Computed values

Formula, Symmetry, System, Theory, Remark, Result
Au3Cu, "Pmmn, no. 59", -, r2SCAN, -, density of states within about 0.2 eV of the Fermi level 0.288 states/eV per atom
mercury pyroantimonate, "Fd-3m, no. 227", "neutral mercury-on-antimony antisite defect, 44-atom supercell", r2SCAN, -, mean outward shift of the defect site's first shell of neighbours 0.145 Å; largest shift of a host atom 0.381 Å
ordered Ir3Te7.5Se0.5, "P1, no. 1", middle impurity pair, rMS-RPBEl, doubtful: it includes the strain energy of another functional's geometry, interaction energy of the pair (negative for attraction) -0.344 eV
MgCu2-type CeNi2, -, "platinum-on-nickel substitution, 1 of 16 replaced", HSE06, -, density of states within about 0.4 eV of the Fermi level 0.956 states/eV per atom
Mn2CoGa, "F-43m, no. 216", "germanium-on-gallium substitution, 1 of 8 replaced", PBEsol, doubtful, density of states within about 0.4 eV of the Fermi level 0.542 states/eV per atom; spin polarisation near the Fermi level 53.79 %; net spin moment of the cell 17.07 μB; largest spin moment on one atom 2.500 μB
dititanium nitride(10-11) surface, "P-31m, no. 162", film 12.9 angstroms in thickness, HSE06, -, work function 2.9 eV
LiFeAl2O6(010) surface, "C2/m, no. 12", film 8.4 angstroms in thickness, r2SCAN+rVV10, not the ground state; doubtful: it includes the strain energy of another functional's geometry, surface energy 1.7 J/m²
Fr2WOCl5(100) surface, "I4mm, no. 107", film 3.6 angstroms in thickness, PBEsol, -, work function 4.1 eV
YGe, Pnma, -, PBEsol, -, volume 22 Å³ per atom
BaAg2BiAs, "P4/nmm, no. 129", "rubidium-on-barium substitution, 1 of 8 replaced", HSE06, doubtful, substitution energy 1.9 eV
Sr2FeTaO6, Fm-3m, "F substituting for O, 1 in 24", r2SCAN, not the ground state, lattice constant a 7.975 Å; change in volume per atom 0.789 %
Ca3ZrPd4(110) surface, "P4/mmm, no. 123", film 9.6 angstroms in thickness, HSE06, doubtful, density of states within about 0.2 eV of the Fermi level 0.452 states/eV per atom